First-principles data

- Cl substituting for Si at the coincidence interface of Si-terminated CoSi2(111) with Ru(0001), one solute atom per 0.86 nm², matched at 7:13 surface cells, rotated by 5.2°, Ru strained by 2% and 2%: RPBE (remark: not checked against measurements; an idealized interface, with no sites tried inside the Ru) ΔE_seg for the lowest-energy segregation site, bulk CoSi2 substitutional reference (negative = attractive) -0.19 eV
- surface reaction Ta(CH3O)(NH2)(a) → Ta(CH3O)(NH)(a) + H(a) on the N termination of ε-TaN(10-11): harmonic transition-state theory on rev-vdW-DF2 (remark: this method missed its lab check on barriers; the barrier may be too low, as DFT didn't follow the whole path) 200 °C forward rate constant, log10(k/s⁻¹) 5.2, 300 °C forward rate constant, log10(k/s⁻¹) 6.5, 400 °C forward rate constant, log10(k/s⁻¹) 7.5, log10 k_b (s⁻¹ per site, unit coverages) at 300 °C -2.9
- bulk Si (Fd-3m) containing Mn_Si defects at a site fraction of 1.56% (7.7×10²⁰ cm⁻³), ordered doping, neutral -43m-symmetry centers, lattice parameters constrained to those of the undoped r2SCAN crystal: DFT-r2SCAN mean linear strain ε_lin if the fixed-cell constraint were released 0.086 %, fractional lattice constant change divided by dopant number density 1.12 Å^3
- HfB2 [P6/mmm, hexagonal], AlB2 structure, sheared on the (10-10) plane in the [-12-10] direction, all other stresses zero: DFT-r2SCAN deformation energy (19.9% strain in shear) 296.2 meV/atom, deformation energy (21% strain in shear) 321.5 meV/atom, deformation energy (21.9% strain in shear) 341.2 meV/atom, deformation energy (22.8% strain in shear) 358.6 meV/atom, deformation energy (24.5% strain in shear) 389.3 meV/atom
- amorphous ZrF4 model, reaction Zr* + 4 F* + 2 C2H6(g) → Zr vacancy + ZrF2(C2H5)2(g) + 2 HF(g) at a top Zr atom (originally bonded to 6 F), surface area of 1.39 nm² per cell: rev-vdW-DF2//r²SCAN+rVV10 (remark: r2SCAN+rVV10 missed its lab check on which materials etch; one site of one small amorphous model) total reaction energy per atom removed 7.29 eV
- NiSi [Pnma, orthorhombic], pair of substitutional platinum (replacing nickel) and interstitial hydrogen atoms, MnP prototype, 96-site supercell, pair distance 3.38 Å, 1 common host neighbour, H coordinated by 3 Ni and 2 Si: RPBE on rescaled r²SCAN geometries (remark: not checked against measurements) E_b (positive if bound) 0.025 eV
- gas-phase ligand-exchange reaction HfHF3 + SiH4 → HfH2F2 + SiH3F: transition-state theory with Eckart tunneling on r²SCAN-D4//ωB97X-D3(BJ) (remark: not checked against measurements) log10 of the high-pressure-limit rate constant (cm³ molecule⁻¹ s⁻¹) at 100 °C -26.7, log10 of the high-pressure-limit rate constant (cm³ molecule⁻¹ s⁻¹) at 200 °C -23.8, log10 of the high-pressure-limit rate constant (cm³ molecule⁻¹ s⁻¹) at 300 °C -22.0, log10 of the high-pressure-limit rate constant (cm³ molecule⁻¹ s⁻¹) at 400 °C -20.6
- hydroxylated α-Al2O3(0001) (15.3 bridging OH nm⁻²), reaction O-H* + Pt(MeCp)Me3 → O-Pt(MeCp)Me2* + CH4 (first ligand exchange), in-plane supercell area of 1.37 nm²: transition-state theory on r²SCAN+rVV10 (remark: this method missed its lab check on barriers) log10 k for the surface reaction of the adsorbed reactant (k in s⁻¹, 100 °C) -15.5, log10 k for the surface reaction of the adsorbed reactant (k in s⁻¹, 200 °C) -9.7, log10 k for the surface reaction of the adsorbed reactant (k in s⁻¹, 300 °C) -5.9, log10 k for the surface reaction of the adsorbed reactant (k in s⁻¹, 400 °C) -3.2
- structurally rearranged amorphous SiO2 carrying free OH groups after adsorbing 5.5 HCl molecules per square nanometer, removal of one surface atom as H2O(g), surface area of 1.45 nm² per cell: RPBE//r²SCAN+rVV10 (remark: not checked against measurements; a rebuilt layer, which a real surface needn't reach; an upper bound; one patch of a glass that a learned potential made) E_removal (easiest site found, any ligands from the surface) 0.92 eV
- shorted capacitor of polar (Pca21) Hf0.5Zr0.5O2 (001) on Ti-ended TiN(111) and under Pd(111), 8 cation planes thick, ordered alloy, rock-salt TiN and fcc Pd strained to fit the film, abrupt single-domain model, polarization counted from cubic fluorite, at the top electrode: r²SCAN+rVV10 (remark: this method missed its lab check; the top electrode is strained by up to 5.4%; includes any change in the interface's bonding) change in electron Schottky barrier height on polarization reversal (P away from minus toward the electrode) -1.29 eV, effective interfacial screening length -0.103 Å
- TaC [Fm-3m, cubic], freestanding NW (wire axis ∥ [110], D = 0.42 nm), modeled as a periodic Ta2C2 cell of 4 atoms: DFT-r2SCAN (remark: magnetic here, unlike the bulk, perhaps spuriously) computed band gap energy E_g 0.23 eV
- pristine Si(100) in the p(2×2) buckled-dimer reconstruction after an uptake of 6.8 HBr nm⁻², recoil ejection of Br from the surface, bromine at the very top of the slab, attached through 1 Br–Si bond, recoiling perpendicularly outward, 0 K, 1.18 nm² cell: DFT-r2SCAN (remark: this method missed its lab check on differences between elements' cohesive energies) energy cost of removing a neutral bromine atom with all atomic positions fixed 3.85 eV
- second transition state in the aqueous oxidation of the Si-Si bond of SiH2(NH2)-SiH3 (a cluster model of silicon-rich nitride) by HO2⁻, 3 further explicit waters, etchant at 1 mol/L, multistep oxidation; at this point: Si-O forms and Si-O breaks: ωB97M-V/SMD//B3LYP-D4 Wiberg bond index (WBI) for the Si-Si bond to the departing group 0.96, IAO charge on the central Si atom 0.75 e, IAO charge q(Si) of the leaving atom 0.42 e, WBI(Si–O, forming) 0.04
- Pd [Fm-3m, cubic], F bound to a monovacancy, F in 12-fold Pd coordination: DFT-r2SCAN (remark: run without spin, though r2SCAN would give the crystal moments) F Bader charge -0.68 e, QTAIM atomic basin volume of F 10.4 Å^3
- surface-fluorinated monoclinic ZrO2(-111) (F coverage: 18.0 atoms/nm²), reaction Zr(hfac)4* → Zr vacancy + Zr(hfac)4(g) at a top Zr atom (originally bonded to 6 F; already out on the surface, 6.4 Å from its lattice site), after surface restructuring, in a cell of 1.33 nm²: rev-vdW-DF2//r²SCAN+rVV10 (remark: not checked against measurements; crowded by its periodic images; the last uptake includes an O atom's return to its site; the surface has many rebuilt forms, and lower ones may exist; the surface is metastable, as it has a lower form) etch product desorption energy 1.77 eV
- adsorbed CHCCHO on Rh(100): detailed balance with unit sticking on rev-vdW-DF2 (remark: this method missed its lab check on binding energies) log₁₀ of the desorption rate coefficient in s⁻¹ at 200 °C -23.4, log₁₀ of the desorption rate coefficient in s⁻¹ at 300 °C -15.9, log₁₀ of the desorption rate coefficient in s⁻¹ at 400 °C -10.7
- tetragonal SrTiO3 [I4/mcm], Ni on Ti's site, net spin 1 μB at charge -1 and 2 μB at charge -2: DFT-r2SCAN (remark: one charge is never the lowest (negative U); depends on the cell's size; may include a distortion of the host itself; such values missed their lab check) reorganization energy in charge state -1, from the optimized geometry of charge state -2 0.88 eV, mean number of phonons emitted (Huang–Rhys factor) on relaxing in charge state -1 from the charge -2 geometry 22, energy of the effective phonon mode at charge -1, 1D configuration coordinate for the -1/-2 transition 31 meV, reorganization energy in charge state -2, from the optimized geometry of charge state -1 1.00 eV, mean number of phonons emitted (Huang–Rhys factor) on relaxing in charge state -2 from the charge -1 geometry 23, energy of the effective phonon mode at charge -2, 1D configuration coordinate for the -1/-2 transition 35 meV
- a-In–Ga–Zn–O with cation ratio In:Ga:Zn = 4:1:1, In atom (neighbours O at 2.08, 2.12, 2.18, 2.23 and 2.62 Å; H at 1.84 Å; nearest metal In at 2.96 Å; 1.84 Å from the defect) at an O vacancy holding one H (charge +1; as H on metal; the missing O was bonded to 3 In; nearest metals In at 2.1 Å, In at 2.2 Å, In at 2.9 Å, In at 3.7 Å and In at 3.7 Å): DFT-r2SCAN (remark: not checked against measurements; a learned potential made the glass; without the cell's charged background, about 0.2 eV higher per unit of positive charge; with the core hole its sign may differ) In 1s binding energy shift without final-state effects, relative to the In average in the defect-free film 0.15 eV, initial-state indium 1s core-electron binding energy minus that of the same atom without the defect 0.24 eV
- SiHCl3* → SiHCl2* + Cl* step on Si-terminated TaSi2(10-12) at a CH3O precoverage of 7.9 nm⁻², in-plane cell area 1.53 nm²: r²SCAN+rVV10//rev-vdW-DF2 (remark: the same calculation in rev-vdW-DF2 missed its lab check on clean surfaces' barriers; the layer has a lower arrangement that the search missed; the surface itself rearranges; counts from the reactant's rearranged layer; the top may be too high, as its layer is in a higher form than the reactant's; the search may have missed a lower arrangement of the layer; may include a further rebuilding of the surface; the barrier may be too low, as DFT didn't follow the whole path) E_TS − E(gas-phase reactant) 0.57 eV
- 4H-SiC, pair made of a Mg-for-Si substitution and a N-for-C substitution, 4H, charge state 0, S = 1/2, hexagonal C and quasi-cubic Si sites, approximately C1 symmetry: PBEsol on HSE06 geometries total spin-up minus spin-down population of the C atoms 0.88 electrons, total spin-up minus spin-down population of the Mg atoms 0.04 electrons, total spin-up minus spin-down population of the N atoms 0.01 electrons, total spin-up minus spin-down population of the Si atoms 0.07 electrons
- overall reaction Mo(CO)6(g) + 4 Si2Cl6(g) = MoSi2(s) + 6 SiCl4(g) + 6 CO(g): ωB97M-V with measured sublimation enthalpies and rev-vdW-DF2's formation energy of the solid (remark: this method missed its lab check) 298 K reaction enthalpy -0.08 eV
- hydroxylated bixbyite In2O3(111) surface with 3.4 bridging OH groups per nm², C atom (in C9H17N2Zr; bonded to 3 H and N; 0.9 Å above the adsorbate-free surface's top heavy atom) of the adsorbed product of the step O-H* + ZrCp(NMe2)3 → O-Zr(C5H5)(NMe2)2* + HNMe2, 0.56 nm⁻² coverage: r²SCAN+rVV10 (remark: the product may have lower forms) bond distance R(C–H) 1.10 Å, bond distance R(C–N) 1.47 Å
- monoclinic HfO2 [P21/c], Hg on Hf's site, charge -1, spin 1/2, about C1 symmetry: DFT-HSE06 total spin-up minus spin-down population of the Hf atoms -0.01 electrons, total spin-up minus spin-down population of the Hg atoms 0.19 electrons, total spin-up minus spin-down population of the O atoms 0.82 electrons
- solid V(S2CNEt2)3, molecular crystal, space group P21/c, 4 formula units per primitive cell: rev-vdW-DF2 (remark: this method missed its lab check on differences between like compounds; this functional's sublimation energies depend on the pseudopotentials) static-lattice sublimation energy 207.4 kJ/mol, enthalpy of sublimation at 298 K, estimated as the static sublimation energy minus 2RT 202.4 kJ/mol, cohesive energy of the crystal relative to unrelaxed molecules 223.5 kJ/mol, intramolecular energy change on going from the crystal conformation to the relaxed gas-phase conformation -16.1 kJ/mol
- H2 adsorbed on Al-terminated Ni2Al3(10-11): rev-vdW-DF2 adsorption-induced change in zero-point energy 0.03 eV, sum of net atomic Bader charges over the adsorbate -0.02 e, adsorption-induced work function change at a coverage of one adsorbate per 1.21 nm² -0.03 eV, highest-frequency harmonic mode of the adsorbate 4255 1/cm
- rupture of the Si–O linkage of Si(OH)F2-OSi(OH)3 (a molecular model of SiO2) on attack by HF together with H3PO4 in water, associative mechanism, 3 additional explicit waters, preformed etchant complex at 1 mol/L: ωB97M-V/C-PCM//B3LYP-D4 (remark: this method missed its lab check; in ωB97M-V/SMD it lies below a neighboring minimum, so is no barrier from that side) ΔG‡(TS2, H transfer) measured from the separated reactants at 25 °C 50.7 kJ/mol
- parallel-stacked MgBr2 (top)/ZrSe2 (bottom) bilayer in the AbC AbC configuration, registry given bottom first, anions in caps, strained to a shared lattice constant a: optB86b-vdW (remark: not checked against measurements) Δφ (electrostatic potential in vacuum, above minus below) 144.8 mV, interlayer shear mode frequency in the rigid-layer approximation 15.9 1/cm, layer-breathing phonon frequency with the layers treated as rigid 31.5 1/cm
- C11b WSi2 with Co substituted on Si sites at the (112)[1-10] symmetric tilt grain boundary, solute coverage of one atom per 0.82 nm²: DFT-r2SCAN (remark: not checked against measurements) change in Griffith work of interfacial separation per solute atom (Rice-Wang, negative if embrittling), solute at the energetically preferred site on either fracture surface 0.63 eV, ΔW_sep per unit area with the solute on its preferred fracture surface, at the most stable site 0.12 J m-2, surface segregation energy from a substitutional site in bulk WSi2, solute at its most stable site on either fracture surface (negative if bound) -0.40 eV
- reaction of NbCl3I2 with HI to form NbCl2I3 and HCl in the gas phase: transition-state theory with Eckart tunneling on ωB97M-V//ωB97X-D3(BJ) (remark: this method missed its lab check on rates) log10(k_∞/k_coll) at 100 °C -9.6, log10(k_∞/k_coll) at 200 °C -8.5, log10(k_∞/k_coll) at 300 °C -7.8, log10(k_∞/k_coll) at 400 °C -7.2
- interstitial H atom near the interface of a SiO2 layer on Si(001), 0.4 Å from interface 1 in a-SiO2, bonded to 1 O for q = +1 and to 1 Si for q = -1: HISS (remark: one site in one model; shallow levels aren't counted) equilibrium charge state at E_F = E_VBM of Si 1 e, stable charge state at the Si CBM -1 e
- HF2⁻-mediated Ge–O bond scission in the GeO2 model cluster Ge(OH)3-OGe(OH)3 in water, plus 6 explicit H2O, etchant conc. 1 M, proceeding associatively: ωB97M-V/C-PCM//B3LYP-D4 (remark: this method missed its lab check; the change with temperature is unreliable) log10 of the pseudo-first-order Eyring rate constant per bond in s⁻¹ at 80 °C and 1 mol/L etchant 8.3
- reaction Mo(N(CH3)2)4* → Mo(N(CH3)2)3* + N(CH3)2* on Mo(110) precovered with 5.7 CH3 per nm², in-plane cell area 1.75 nm²: RPBE//rev-vdW-DF2 (remark: any barrier to entering the layer is left out) E_TS − E(gas-phase reactant) 4.17 eV